Simulation summary

Q: What does LDA give for N on the O site in RbAgO₂ (space group Pmmm) (site fraction 1/16)?
A: The calculated widest band gap in the vicinity of the Fermi level is 0.670 eV and the calculated energy gap between occupied and unoccupied states is 0.670 eV.